Within DFT-HSE06, a F–H defect pair (F(i)–H(i)) in quartz (SiO2) (P3_221, no. 154) (charge +1, spin 1/2, about C1 symmetry, nucleus: O with 2 Si at 1.69 to 1.81 Å, with the most spin) (remark: HSE06, which gave the structure, may spread the hole too far) is found to have a net p-electron spin within the atom's projector augmented-wave sphere of 0.655 electrons. A Mg–N defect pair (MgHf–NO) in m-HfO2 (charge +2, spin 1/2, on the O site with 3 Hf at a mean 2.08 Å, about C1 symmetry, nucleus: O with 1 N at 1.36 Å and 2 Hf at 2.15 to 2.26 Å, 1.36 Å from the atom with the most spin) was studied in DFT-HSE06, where its net p-electron spin within the atom's projector augmented-wave sphere equals 0.094 electrons. Interstitial Cu (Cu(i)) in alpha-Al2O3 (charge 0, spin 1/2, about C1 symmetry, nucleus: O with 4 Al at 1.85 to 2.02 Å, 1.85 Å from the atom with the most spin) was studied in DFT-HSE06 (remark: this charge is never the stable one), where its net p-electron spin within the atom's projector augmented-wave sphere equals 0.008 electrons. Within DFT-HSE06, the O vacancy (VO) in monoclinic ZrO2 (P2_1/c, no. 14) (charge +1, spin 1/2, on the O site with 3 Zr at a mean 2.09 Å, about C1 symmetry, nucleus: O with 4 Zr at 2.12 to 2.36 Å, 4.43 Å from the atom with the most spin) is found to have a net p-electron spin within the atom's projector augmented-wave sphere of 0.011 electrons. Within DFT-HSE06, a Li dopant on a Ga site (LiGa) in wurtzite GaN (P6_3mc, no. 186) (charge +1, spin 3/2, about Cs symmetry, nucleus: N with 3 Ga at 1.91 to 1.92 Å and 1 Li at 1.95 Å, 3.35 Å from the atom with the most spin) (remark: a lower, rearranged state exists; the ground state is unsure) is found to have a net p-electron spin within the atom's projector augmented-wave sphere of 0.119 electrons. W on In's site next to a vacancy of Ga in InGaZnO4 (P2/m) (Ga and Zn ordered in rows, charge +1, spin 1/2, on the In site with 6 O at a mean 2.19 Å, about C1 symmetry, nucleus: O with 2 Zn at 1.96 to 1.97 Å and 1 Ga at 2.15 Å, with the most spin) was studied in DFT-HSE06 (remark: not fully relaxed), where its net p-electron spin within the atom's projector augmented-wave sphere equals 0.697 electrons. N on O's site next to interstitial H in rutile GeO2 (P42/mnm) (charge +1, spin 1/2, about Cs symmetry, nucleus: O with 3 Ge at 1.89 to 1.91 Å, 2.66 Å from the atom with the most spin, mean of 2 alike) was studied in DFT-HSE06, where its net p-electron spin within the atom's projector augmented-wave sphere equals 0.016 electrons. Within DFT-HSE06, interstitial O (O(i)) in beta-Si3N4 (P6_3/m, no. 176) (charge -1, spin 1/2, about Cs symmetry, nucleus: N with 3 Si at 1.72 to 1.79 Å, 2.18 Å from the atom with the most spin) (remark: this charge is never the stable one) is found to have a net p-electron spin within the atom's projector augmented-wave sphere of 0.133 electrons. A native O interstitial (O(i)) in bixbyite In2O3 (charge -1, spin 1/2, about C1 symmetry, nucleus: O with 4 In at 2.10 to 2.42 Å and 1 O at 2.23 Å, 2.23 Å from the atom with the most spin) was studied in DFT-HSE06 (remark: this charge is never the stable one), where its net p-electron spin within the atom's projector augmented-wave sphere equals 0.228 electrons. Within DFT-HSE06, a vacancy of Zn in wurtzite ZnO (P63mc) (charge -1, spin 1/2, about Cs symmetry, nucleus: O with 4 Zn at 1.96 to 1.99 Å, 3.01 Å from the atom with the most spin, mean of 2 alike) is found to have a net p-electron spin within the atom's projector augmented-wave sphere of 0.028 electrons. A Ni dopant on a Ga site (NiGa) in monoclinic Ga2O3 (charge 0, spin 1/2, on the Ga site with 6 O at a mean 2.00 Å, about C1 symmetry, nucleus: O with 3 Ga at 1.85 to 2.03 Å and 1 Ni at 2.12 Å, 2.12 Å from the atom with the most spin) was studied in DFT-HSE06, where its net p-electron spin within the atom's projector augmented-wave sphere equals 0.060 electrons. Within DFT-HSE06, N on O's site next to a vacancy of O in Si2N2O (Cmc21) (charge 0, spin 1/2, about Cs symmetry, nucleus: N with 2 Si at 1.69 Å, part of the defect and with the most spin) is found to have a net p-electron spin within the atom's projector augmented-wave sphere of 0.519 electrons. Within DFT-HSE06, an Al dopant on a Ti site (AlTi) in anatase TiO2 (I4_1/amd, no. 141) (charge 0, spin 1/2, about Cs symmetry, nucleus: O with 3 Ti at 1.92 to 2.00 Å, 2.72 Å from the atom with the most spin, mean of 2 alike) (remark: a lower, rearranged state exists) is found to have a net p-electron spin within the atom's projector augmented-wave sphere of 0.033 electrons. Within DFT-HSE06, Si on the Hf site (SiHf) in HfSiO4 (I4_1/amd, no. 141) (charge -1, spin 1/2, about C1 symmetry, nucleus: O with 2 Si at 1.65 to 1.75 Å and 1 Hf at 2.35 Å, 1.75 Å from the atom with the most spin) is found to have a net p-electron spin within the atom's projector augmented-wave sphere of 0.034 electrons. N on the Al site (NAl) in wurtzite AlN (charge +1, spin 1/2, about Cs symmetry, nucleus: N with 3 N at 1.44 to 1.45 Å, part of the defect and with the most spin) was studied in DFT-HSE06, where its net p-electron spin within the atom's projector augmented-wave sphere equals 0.421 electrons. Cu on Hf's site in HfZrO4 (Pc) (polar orthorhombic phase, Hf and Zr in alternate (001) planes, charge 0, spin 3/2, about C1 symmetry, nucleus: O with 1 Cu at 1.98 Å, 1 Hf at 2.12 Å and 2 Zr at 2.14 to 2.27 Å, 1.98 Å from the atom with the most spin) was studied in DFT-HSE06 (remark: a lower, rearranged state exists), where its net p-electron spin within the atom's projector augmented-wave sphere equals 0.167 electrons.